DFT results

| Formula | Case | Functional | Remark | Molecular adsorption energy, E(surface + molecule) − E(surface) − E(molecule) [eV] |
|---|---|---|---|---|
| clean W(110) | WOCl4 adsorbed on a full inhibitor layer of aniline (bound by aniline → C6H6N* + ½ H2; 2.7 per nm²), 1.48 nm² periodic slab model | rev-vdW-DF2//r2SCAN+rVV10 | not checked against measurements; the adsorbed precursor is ionized, so this holds only at about one per cell | -1.64 |
| amorphous WO3 with 4.1 OH per nm² (a model of tungsten's native oxide) | HfCl4 adsorbed on a full inhibitor layer of trimethoxy(propyl)silane (bound by Si(nPr)(OMe)3 + H* → SiC5H13O2* + CH4O; 2.0 per nm²), 1.46 nm² cell | rev-vdW-DF2//r2SCAN+rVV10 | not checked against measurements; one patch of a glass that a learned potential made | -0.73 |
| clean Ru(0001) | tetrakis(dimethylamido)hafnium adsorbed on a full inhibitor layer of phenol (bound by phenol → C6H5O* + ½ H2; 2.5 per nm²), less one molecule per cell,, 1.57 nm² periodic slab model | rev-vdW-DF2//r2SCAN+rVV10 | not checked against measurements | -0.91 |
| clean c-TaN(100), distorted | (dimethylamino)trimethylsilane adsorbed, 1.54 nm² periodic slab model | optB88-vdW//r2SCAN+rVV10 | not checked against measurements; a structure isn't fully relaxed; its electronic state is in doubt; the ideal slab's distortion is peculiar to this cell | -1.23 |
| pristine (100) surface of TiN | MoO2Cl2 adsorbed on a full inhibitor layer of isopropanol (bound by iPrOH → C3H7O* + ½ H2; 5.0 per nm²), less one molecule per cell,, 1.78 nm² periodic slab model | r2SCAN+rVV10 | not checked against measurements; it binds more strongly between the inhibitors | -2.02 |
| amorphous SiO2 with 4.1 OH per nm² | bis(1-dimethylamino-2-propoxo)copper adsorbed on a full inhibitor layer of (dimethylamino)trimethylsilane (bound by SiMe3(NMe2) + H* → SiC3H9* + C2H7N; 2.8 per nm²), 1.45 nm² cell | optB88-vdW//r2SCAN+rVV10 | not checked against measurements; crowded by its periodic images; one patch of a glass that a learned potential made; the slab has a lower form | -1.01 |
| bare C54-TiSi2(001) | tricarbonyl(trimethylenemethane)ruthenium adsorbed on a full inhibitor layer of bis(dimethylamino)dimethylsilane (bound by SiMe2(NMe2)2 → SiC4H12N* + C2H6N*; 1.3 per nm²), 1.57 nm² cell | rev-vdW-DF2//r2SCAN+rVV10 | not checked against measurements; includes a rearrangement of the surface; the adsorbed molecule has taken so much charge that it has all but reacted; the slab has a lower form | -1.40 |
| amorphous HfO2 film surface with an areal OH density of 6.7/nm² | (cyclopentadienyl)trimethoxohafnium adsorbed on a full inhibitor layer of acetic acid (bound by AcOH + OH* → C2H3O2* + H2O; 6.7 per nm²), 1.19 nm² periodic slab model | rev-vdW-DF2//r2SCAN+rVV10 | not checked against measurements; one patch of a glass that a learned potential made | -0.69 |
| pristine (110) surface of NiAl | tetrakis(dimethylamido)hafnium adsorbed on a full inhibitor layer of butanethiol (bound by BuSH → C4H9S* + ½ H2; 6.5 per nm²), 0.92 nm² periodic slab model | rev-vdW-DF2//r2SCAN+rVV10 | not checked against measurements; crowded by its periodic images | -0.55 |
| clean Cu(111) | RuO4 adsorbed on a full inhibitor layer of butyl(dimethylamino)dimethylsilane (bound by SiMe2(nBu)(NMe2) → SiC8H20N* + ½ H2; 1.3 per nm²), 1.48 nm² periodic slab model | rev-vdW-DF2//r2SCAN+rVV10 | not checked against measurements | -3.01 |
| Mo native oxide, modeled as a-MoO3 with 4.1 OH/nm² | bis(cyclopentadienyl)ruthenium adsorbed, 1.46 nm² periodic slab model | r2SCAN+rVV10 | not checked against measurements; a structure isn't fully relaxed; an electron probably moves on adsorption; one patch of a glass that a learned potential made; the adsorbed molecule is an ion | -1.11 |
| bare tetragonal W2N(001), of the β-Mo2N type | HfCl4 adsorbed on a full inhibitor layer of (dimethylamino)trimethylsilane (bound by SiMe3(NMe2) → SiC5H14N* + ½ H2; 2.0 per nm²), less one molecule per cell,, 1.46 nm² cell | rev-vdW-DF2//r2SCAN+rVV10 | not checked against measurements; its electronic state is in doubt; the slab has a lower form | -3.12 |